When an O vacancy near the interface of SiO2 with the polar basal-plane faces of 4H-SiC, model 3 (0.8 Å into the amorphous SiO2 from interface 1, the Si face, (0001), of 4H-SiC against SiO2, at a site bonded to 2 Si) is calculated with HSE06 (remark: one site in one model; one charge is only metastable; this method missed its lab check; includes rebonding), the mass-weighted atomic displacement on charge capture or emission, ΔQ (+2/0) is 8.1 amu^½ Å.